Calculated properties

Within r²SCAN, the neutral Y$_\text{Au}$ defect (site 2 of 2) in Au$_{2}$PtY (space group I-4m2) (cell size N$_{atoms}$ = 36) is found to have a density of states N(E) averaged over approximately E$_{F}$ ± 0.4 eV of 0.348 states/eV per atom.
Co3Ni5 (space group Pmm2) was studied in r²SCAN+rVV10, where its density of states N(E) averaged over approximately E$_{F}$ ± 0.4 eV equals 1.040 states/eV per atom, its spin polarisation near the Fermi level equals -74.07 % and its largest single-site spin moment (m$_{max}$) equals 1.989 μB.
The neutral Sn$_\text{Pd}$ defect in Sn$_{2}$CuPd (space group P-3m1) (cell size N$_{atoms}$ = 36) was studied in GGA-PBEsol, where its density of states N(E) averaged over approximately E$_{F}$ ± 0.4 eV equals 0.340 states/eV per atom.
The Cd$_\text{Ga}$ defect in Ga$_{2}$Au$_{5}$Ge$_{2}$ (space group C2/m) (on 1 of 6 sublattice sites) was studied in GGA-PBEsol, where its density of states N(E) averaged over approximately E$_{F}$ ± 0.4 eV equals 0.343 states/eV per atom.